Computed values

1. cesium-intercalated graphite (CsC8) (P6222, No. 180), (0001)-oriented surface: the study of adsorption in HSE06 (starting from r2SCAN's structures) (remark: on one of two sides that nearly tie) adsorption energy of O by HSE06 1.33 eV
2. AgAuSe (C2/m), (11-1) surface: the study of adsorption in HSE06 (starting from r2SCAN's structures) adsorption energy of O by HSE06 2.69 eV, adsorption energy of S by HSE06 0.87 eV, adsorption energy of O less that of S by HSE06 1.82 eV
3. (110)-oriented cubic TlIn7P8 surface (F-43m, No. 216): the study of adsorption in HSE06 (starting from r2SCAN+rVV10's structures) (remark: on one of two sides that nearly tie) adsorption energy of O by HSE06 0.94 eV, adsorption energy of O less that of S by HSE06 0.97 eV
4. Mo5B5Sb (Cmmm), (010) surface: the study of adsorption in HSE06 (starting from r2SCAN's structures) adsorption energy of O by HSE06 1.38 eV